[r²SCAN] La2YScO6 in P-6m2, No. 187: harmonic mean of the directional hole effective masses = 1.592 m0
[r²SCAN] MgHgCdSe3 in P3m1, No. 156, keeping the MgHgCdS3 lattice: harmonic mean of the directional hole effective masses = 0.303 m0
[TASK] Li2HgSiS2Se2 in Fmm2 (remark: doubtful): harmonic mean of the directional hole effective masses = 1.119 m0
[r²SCAN] In2GaAlO6 in Cm, No. 8, biaxially strained by +1% in the (010) plane (remark: doubtful): harmonic mean of the directional hole effective masses = 3.388 m0
[r²SCAN] alpha-Zn3P2 in P42/nmc, -1.2% uniaxial strain along [001]: harmonic mean of the directional hole effective masses = 0.249 m0, strain energy per atom = 0.698 meV/atom, uniaxial stress (+ tensile, − compressive) = -0.936 GPa
[PBEsol] Sr3In4O9 in R32, No. 155 (remark: doubtful): harmonic mean of the directional hole effective masses = 2.046 m0
[r²SCAN+rVV10] CBrAs in R3m, No. 160: harmonic mean of the directional hole effective masses = 1.003 m0
[vdW-DF-C09] MgHgZnTe3 in Imm2, +3.6% shear strain between [010] and [001]: harmonic mean of the directional hole effective masses = 0.197 m0
[rSCAN] InBiSe2 in R3m, No. 160, +0.5% [1-100] uniaxial strain: harmonic mean of the directional hole effective masses = 0.257 m0
[LMBJ] S2As2O9 in P2_1/c, No. 14, under an applied pressure of 1 GPa: harmonic mean of the directional hole effective masses = 2.754 m0
[r²SCAN] Be2ZnS2Se in Cmc2_1, No. 36: harmonic mean of the directional hole effective masses = 0.490 m0
[TASK] RbAlP in C2/m, No. 12, -0.8% [010] uniaxial strain: harmonic mean of the directional hole effective masses = 0.555 m0